Within harmonic transition-state theory on optB88-vdW//rev-vdW-DF2, the reaction AlH(CH3)* → AlH* + CH3* on Al/Cu-terminated θ-CuAl2(101) (remark: the same calculation in rev-vdW-DF2 missed its lab check on barriers) is found to have a base-10 logarithm of the forward reaction rate constant in s⁻¹ at 200 °C of 4.4, a base-10 logarithm of the forward reaction rate constant in s⁻¹ at 300 °C of 5.8, a base-10 logarithm of the forward reaction rate constant in s⁻¹ at 400 °C of 6.8 and a log10 of the site-normalized backward rate constant in s⁻¹ at unit coverages, 300 °C of 8.1.

thermal Rh ALD on Rh(211) using Rh(EtCp)(chd) and HCOOH (doses: 10 Pa for 2 s then 100 Pa for 10 s, with 5 s purges, chd: 1,3-cyclohexadiene) was studied in a mean-field microkinetic model on optB88-vdW//rev-vdW-DF2 (worse than guessing on published processes) (remark: this model missed its lab check; every site acts as a step edge in the model; the precursor already loosens a ligand as it lands; the model has no sink for the precursor's carbon, so any that stays limits growth; no sign that the precursor is stable), where its top of the ALD temperature window over a 50 to 400 °C sweep equals 400 °C.

Within HSE06 on r2SCAN geometries, an O atom (bonded to 4 In; 2.25 Å from the defect) at interstitial H (charge -1; as H on metal; nearest metals In at 1.8 Å, In at 2.1 Å, In at 2.8 Å, Ga at 3.1 Å and In at 3.2 Å) in amorphous InGaZnO_x (In/Ga/Zn molar ratio 2/1/1) (remark: such values missed their lab check; a learned potential made the glass; usually not the lowest form at this charge) is found to have a ¹⁷O quadrupolar coupling constant C_Q of 2.32 MHz.

Within DFT-r2SCAN, H at an interstitial site in amorphous In-Mg-Zn oxide (In:Mg:Zn = 3:1:2 at. ratio) (q = -1, H–In = 1.88 and 2.02 Å, nearest O at 2.48 Å from H) (remark: a learned potential made the glass; this method's wavenumbers just missed their lab check) is found to have a highest hydrogen mode frequency, harmonic of 1382 cm-1 and a q_Bader(H) of -0.47 e.

Within harmonic transition-state theory on r2SCAN+rVV10//rev-vdW-DF2, the reaction TiI4* → TiI3* + I* on Si-terminated C54-TiSi2(111) precovered with 5.9 I per nm² (cell cross-section 1.36 nm^2) (remark: the same calculation in rev-vdW-DF2 missed its lab check on clean surfaces' barriers; the layer has a lower arrangement that the search missed; the surface itself rearranges; only an estimate, as no saddle converged; may be too fast, as any rise to the separated fragments isn't counted) is found to have a base-10 logarithm of the forward reaction rate constant in s⁻¹ at 200 °C of -18.1, a base-10 logarithm of the forward reaction rate constant in s⁻¹ at 300 °C of -12.9, a base-10 logarithm of the forward reaction rate constant in s⁻¹ at 400 °C of -9.3 and a log₁₀ of the reaction probability per gas-surface collision at 300 °C, without blocking by the layer of -25.3.

Within r2SCAN+rVV10, a gain peak (mostly the O-H stretch of hydrogen-bonded OH bonded to two Hf; the lower in wavenumber of 2 such) in the infrared difference spectrum (after less before, reacting groups only, field normal to the surface, 20 cm-1 line width) of the step O-H* + Si(nPr)Cl3 → O-Si(nPr)Cl2* + HCl on OH-covered monoclinic HfO2(-111) (2.3 terminal OH nm⁻², 2.3 bridging OH nm⁻²) (supercell cross-section 1.3 nm²) (remark: such values missed their lab check in r2SCAN+rVV10; the product may have lower forms) is found to have a band position (harmonic approximation) of 3266 cm-1.

a bilayer of H-MoSeTe (Se-Mo-Te from the bottom) sliding from AbA BcB to AbA CaC stacking (atomic planes listed from the bottom, A/B/C for anions and a/b/c for cations) was studied in DFT (LDA) (remark: not checked against measurements), where its peak interlayer shear stress (out of AbA BcB stacking) equals 759 MPa.

Pd-for-Ti substitution in amorphous Ti47N33O20 (averaged over sites) was studied in PBEsol on r2SCAN geometries (remark: not checked against measurements; a learned potential made the glass; other atoms move most in some hops; sites were chosen for an easy hop of the host's atom), where its activation barrier for a jump into an adjacent vacant Ti site equals 0.45 eV.